Calculated properties

Crystal & Symmetry & Functional & E$_{f}$ [eV atom⁻¹] \\
\hline
Mg$_{2}$NaBr$_{5}$ & Cmcm & hybrid DFT (HSE06) & -1.6 \\